CaMg₃Ti₄O₁₂ (space group Pm) / MACE-MPA-0 (machine-learned potential) / Γ-point frequency of the computational cell's topmost phonon branch: 788.8 1/cm
GeSb₃ (space group R-3m) / HSE06 / Γ-point frequency of the computational cell's topmost phonon branch: 173.1 1/cm
Cs2TlH3F6 (space group C2/m) / SevenNet-0 (machine-learned potential) / Γ-point frequency of the computational cell's topmost phonon branch: 1571 1/cm / energy of mixing ΔE_mix (reference states: CsHF₂ and TlHF₂, both in space group R-3m): -0.259 meV/atom
Ti₄CuAg₁₁ (space group Pm-3m) / EAM (force field) / Γ-point frequency of the computational cell's topmost phonon branch: 225.5 1/cm
Cs₂Na₂LiBr₅ (space group C2/m) / PET-OMat-S+D3(BJ) (machine-learned potential) / Γ-point frequency of the computational cell's topmost phonon branch: 205.7 1/cm
Ca₃CdZn₂N₂As₂ (space group Pm) / PET-MAD-S 1.6 (machine-learned potential) / Γ-point frequency of the computational cell's topmost phonon branch: 608.9 1/cm
BaPbAlBiO₆ (space group F-43m) / SG4 / Γ-point frequency of the computational cell's topmost phonon branch: 695.8 1/cm
Cs₂CuMnI₃Cl₃ (space group Fmm2) / PBEsol / Γ-point frequency of the computational cell's topmost phonon branch: 337.9 1/cm / highest spin moment of any atom: 3.901 Bohr magnetons
Ca₂AlGa₇ (space group C222) / PET-MAD-S 1.6 (machine-learned potential) / Γ-point frequency of the computational cell's topmost phonon branch: 279.4 1/cm / energy of mixing ΔE_mix (reference states: CaAl₄ and CaGa₄, both in space group I4/mmm): -17.25 meV/atom
Sc2PSb (space group C2/m) / MACE-MPA-0 (machine-learned potential) / Γ-point frequency of the computational cell's topmost phonon branch: 307.9 1/cm
rock-salt lanthanum monoselenide / PET-OMat-S (machine-learned potential) / Γ-point frequency of the computational cell's topmost phonon branch: 175.3 1/cm
Ag₃La₂GaO₆ (space group C2/m) / SevenNet-0 (machine-learned potential) / Γ-point frequency of the computational cell's topmost phonon branch: 582.4 1/cm
Pb₃ZrTiSnO₉ (space group Cm) / MACE-MPA-0 (machine-learned potential) / Γ-point frequency of the computational cell's topmost phonon branch: 757.9 1/cm / energy of mixing ΔE_mix (reference states: Pb₃Ti₂SnO₉ and Pb₃Zr₂SnO₉, both in space group Cm): -0.634 meV/atom
Ca₃MgSO₃ (space group Amm2) / MACE-MPA-0 (machine-learned potential) / Γ-point frequency of the computational cell's topmost phonon branch: 414.2 1/cm
MgCdGa₇ (space group Imm2) / SevenNet-l3i5 (machine-learned potential) (remark: doubtful: it relaxed to a cell whose proportions differ from the given one's by over 8%) / Γ-point frequency of the computational cell's topmost phonon branch: 199.6 1/cm / energy of mixing ΔE_mix (reference states: MgCd₈ and MgGa₈, both in space group I4/mmm): 6.169 meV/atom
Ba₅Pb₃O₈ (space group I4mm) / SevenNet-0+D3(BJ) (machine-learned potential) / Γ-point frequency of the computational cell's topmost phonon branch: 407.3 1/cm
Ba₂UMnS₅O (space group I4mm) / r2SCAN (remark: doubtful) / Γ-point frequency of the computational cell's topmost phonon branch: 609.1 1/cm
BaSrAgSbO₆ (space group I-4) / MACE-MPA-0 (machine-learned potential) / Γ-point frequency of the computational cell's topmost phonon branch: 609.8 1/cm
In₂BiSbO₈ (space group Immm) / PBEsol / Γ-point frequency of the computational cell's topmost phonon branch: 705.4 1/cm / energy of mixing ΔE_mix (reference states: InBiO₄ and InSbO₄, both in space group Cmmm): 2.192 meV/atom
Co₂Ru₄Ge₂Si (space group Amm2) / PET-OMat-S (machine-learned potential) / Γ-point frequency of the computational cell's topmost phonon branch: 391.3 1/cm
Li₂UF₈ (space group I4/mmm) / HSE06 / Γ-point frequency of the computational cell's topmost phonon branch: 611.5 1/cm
ZrFeNi₂Pd₂ (space group Imm2) / PET-OMat-S (machine-learned potential) / Γ-point frequency of the computational cell's topmost phonon branch: 357.7 1/cm
Cs₂InCrI₃Cl₃ (space group Fmm2) / MACE-MPA-0 (machine-learned potential) / Γ-point frequency of the computational cell's topmost phonon branch: 273.0 1/cm
TiTa₂Nb₃Ge₃ (space group R3) / r2SCAN / Γ-point frequency of the computational cell's topmost phonon branch: 281.3 1/cm